Calculated properties

| Formula | System | Functional | Remark | Result |
|---|---|---|---|---|
| low-density a-InGaZnO4 (ρ = 4.75 g/cm³) | In atom (bonded to 5 O; 2.84 Å from the defect) at an O vacancy (charge +2; the missing O was bonded to 2 In and 1 Ga; nearest metals Ga at 2.0 Å, In at 2.4 Å, Zn at 2.8 Å, Ga at 2.8 Å and In at 2.8 Å) | HSE06 on r²SCAN geometries | such values missed their lab check, which had only other elements; a learned potential made the glass; includes a lasting rearrangement of the glass | ¹¹⁵In NQCC (C_Q) 380 MHz |
| Pca2₁ Hf0.5Zr0.5O2 with 12.5% Sn on the cation sites | mechanically free, single SQS configuration Hf14Zr14Sn4O64, uniform polarization flip, spacer layers turn polar and polar layers turn into spacers | PBEsol | not checked against measurements | ferroelectric switching barrier 54.8 meV per formula unit; energy of the switched state referenced to the as-built state, dopants staying on the same sites 1.0 meV per formula unit; spontaneous polarization Ps (half the switched charge along c) 50.0 μC cm⁻² |
| (Na, Sc)-codoped w-ZnO with Na on 4.17% and Sc on 4.17% of cation sites | unstressed, disorder represented by a single Zn44Na2Sc2O48 quasirandom cell | r²SCAN+rVV10 | - | effective coordination number of zinc 4.0; mean bond distance of Zn to its bonded neighbours 1.967 Å; effective coordination number of sodium 4.0; mean bond distance of Na to its bonded neighbours 2.196 Å; effective coordination number of scandium 4.0; mean bond distance of Sc to its bonded neighbours 1.989 Å |
| gas-phase dissociation WCl5(SMe)⁻ → WCl5 + SMe⁻ | - | ωB97M-V//ωB97X-D3(BJ) | not checked against measurements; far from the other functionals | energy of dissociation at 0 K 3.54 eV |
| amorphous MoO3 with 4.1 OH/nm² (model of the native oxide on Mo) | reaction O-H* + HfCl4 → O-HfCl3* + HCl at a full inhibitor layer of 3-hexyne (bound by hexyne + H* → C6H11*; 2.7 per nm²), A = 1.46 nm² per cell | rev-vdW-DF2//r²SCAN+rVV10 | not checked against measurements; one patch of a glass that a learned potential made | overall reaction energy, separated reactants to separated products 0.62 eV |
| a-Ga-Zn-O (cation ratio Ga:Zn = 1:1) | Zn atom (bonded to 4 O; 3.16 Å from the defect) at interstitial H (charge -1; as a hydroxyl; nearest metals Ga at 2.4 Å, Zn at 2.4 Å, Zn at 2.7 Å, Zn at 3.1 Å and Zn at 3.2 Å) | r²SCAN | not checked against measurements; a learned potential made the glass; metals trap two of the electrons, and in HSE06 such forms are almost never as stable as charge +1; includes a lasting rearrangement of the glass; without the cell's charged background, about 0.2 eV higher per unit of positive charge; with the core hole its sign may differ | Zn 1s XPS binding energy shift (initial-state approximation) referenced to the mean of all Zn sites in the defect-free film 0.41 eV; change in the atom's initial-state Zn 1s binding energy on introducing the defect 0.05 eV |
| initially bare diamond(100), with symmetric dimers (2×1), after adsorbing 19.8 H per nm² | 1.01 nm² cell | r²SCAN+rVV10 | a rebuilt layer, which a real surface needn't reach; r2SCAN+rVV10's magnetism here may be an artefact | average Bader charge on added H atoms coordinated to 1 C -0.03 e; mean bonded H-C interatomic distance, added H attached to 1 C 1.086 Å |
| wurtzite GaN with B on 16.7% of the cation sites | (0001) film at +2% biaxial strain, one quasi-random Ga40B8N48 cell | PBEsol | not checked against measurements | static dielectric constant in the c-plane, strain-clamped 11.37; static dielectric constant along c at fixed strain 11.68 |
| gas-phase dissociative ionization e⁻ + GaMe2(SiMe3) → GaMe2 + SiMe3⁺ + 2 e⁻ | - | B2GP-PLYP-D3(BJ)//ωB97X-D3(BJ) | not checked against measurements | thermodynamic threshold (T = 0 K) 9.11 eV |
| polar orthorhombic (Pca21) Hf0.5Zr0.5O2 with Gd on 12.5% of the cation sites and Nb on 12.5% of the cation sites | stress-free, one quasi-random Hf12Zr12Gd4Nb4O64 cell, single domain, axis 1 the long one and 3 along the polarization as counted from fluorite | PBEsol | not checked against measurements | elastic stiffness constant C11 321 GPa; elastic stiffness constant C22 357 GPa; elastic stiffness constant C33 339 GPa; elastic stiffness constant C23 119 GPa; elastic stiffness constant C13 98 GPa; elastic stiffness constant C12 128 GPa |
| wurtzite Al0.67Sc0.33N with Ti on 4.17% of the cation sites and C on 4.17% of the anion sites | unstressed, disorder represented by a single Al30Sc16Ti2C2N46 quasirandom cell | HSE06 | not checked against measurements | a lattice parameter 3.285 Å; lattice constant c 4.966 Å |
| a-Si3N4 surface bearing 4.3 NH2 groups and 4.3 NH groups per nm² | reaction [C11H19O2]* + HfCl4 → Cl* + [C11H19O2]HfCl3 at a full inhibitor layer of 2,2,6,6-tetramethyl-3,5-heptanedione (enol) (bound by Hthd + NH2* → C11H19O2* + NH3; 1.7 per nm²), A = 1.16 nm², P = 10 Pa | transition-state theory on optB88-vdW//r²SCAN+rVV10 | not checked against measurements; from a constrained structure, not a true saddle; its edge-sharing tetrahedra may be unusually reactive; one patch of a glass that a learned potential made; the final products' energy is unknown; the slab has a lower form; with estimated vibrations | log10 of net reaction events per site per second at 150 °C, disregarding competing reactions -35.0; log10 of net reaction events per site per second at 250 °C, disregarding competing reactions -28.6; log10 of net reaction events per site per second at 350 °C, disregarding competing reactions -24.3 |